Computed values

Formula, Symmetry, Functional, Result
YSc2Sn, P4/mmm, r2SCAN, volume magnetization μ0M 0.30 T; DOS spin polarization at EF 50 %
La4MgFe, Immm, r2SCAN, mean Bader basin volume V_Bader of La 32.7 Å3; mean Bader basin volume V_Bader of Mg 35.3 Å3; mean Bader basin volume V_Bader of Fe 22.6 Å3
SrCaSb2As2, Pm, r²SCAN+rVV10, "resistivity × MFP, worst axis 120 ×10⁻¹⁶ Ω m²"
Ca2Pt8P, Amm2, r2SCAN, volume 18.0 Å³/atom
ErPS4, I4_1/acd, r2SCAN, effective mass of electrons 1.60 m_e
MgCuAuGa, F-43m, r2SCAN, D(EF) 0.20 per eV per atom
Ba7Cl2F12, P-6, r²SCAN+SOC, spin splitting ΔEVB 0.00 meV; SOC-induced conduction-band spin splitting 0.00 meV
Zr2Ni3CuIn2, P3m1, r2SCAN, real part of the dielectric function at 633 nm 13; ε2 at 633 nm 16
NaCl-type ThSe, -, r²SCAN+rVV10, D(EF) 0.71 per eV per atom
ScAl3Ge3, R-3, r2SCAN, reflectance at 450 nm 51 %; reflectance at 550 nm 49 %; reflectance at 633 nm 48 %; reflectance at 650 nm 48 %
NiAs-type CrTe, P6_3/mmc, r2SCAN, E_f -0.37 eV/atom
Cd4B6O13, I-43m, r2SCAN, volume 10.3 Å³/atom
CaAgAu2Ga2, P-3m1, r2SCAN, "ħω_p (intraband, unscreened) 6.44 eV; smallest principal value of unscreened ħω_p 5.14 eV; lowest plasmon energy 11.70 eV; quasi-static Q_LSPR (−ε1/ε2) at 633 nm 0.51; solar absorptance of an opaque sample 31 %; luminous transmittance T_lum for a 10 nm thin film 28 %"
Mg2VNi3Bi3, Cc, r2SCAN, effective mass of electrons 3.20 m_e
Hf4IrAg, P4/mmm, r2SCAN, G 59.1 GPa; Young's modulus 156 GPa; Poisson's ratio ν 0.32; ρ 14.3 g/cm³; inverse volume compressibility 142 GPa; universal anisotropy index A^U 0.68
CuAuSeS3, P2_1/m, r2SCAN, K0 44 GPa
Y4CoZn3, P4/mmm, r2SCAN, D(EF) 0.71 per eV per atom
K2CrU2Se6, C2/m, r²SCAN+rVV10, magnetization M 0.73 μB per atom
Ca2MgPtAl3Ge2, Amm2, r2SCAN, "ħω_p (intraband, unscreened) 3.65 eV; smallest principal value of unscreened ħω_p 3.46 eV; lowest plasmon energy 14.88 eV; solar absorptance of an opaque sample 49 %; luminous transmittance T_lum for a 10 nm thin film 20 %; spectral extent of optical hyperbolicity 0.00 eV"
MgAg8Ga4, C2/m, r2SCAN, CIELAB lightness L* 88; CIELAB a* 0.00; CIELAB yellow-blue coordinate b* 4; C* (CIELAB color) 4
K2Cu3P4O12F4, P2_1/c, HSE06, theoretical Eg 3.90 eV
Rb2USCl5, I4mm, r²SCAN+U, electron mass m* in the basal (ab) plane 5.0 m_e
C24H20Cd2Cl2N12O2, P-1, HSE06, theoretical lowest direct bandgap 2.80 eV; theoretical band gap in the presence of spin-orbit coupling 2.80 eV
Rb4Mg3F10, I4/mmm, r²SCAN shifted to the HSE06 gap, RI (long-wavelength limit) 1.45; electronic dielectric constant 2.09; RI at 589 nm 1.45; birefringence in the long-wavelength limit 0.000; birefringence at 589 nm 0.000; νd 120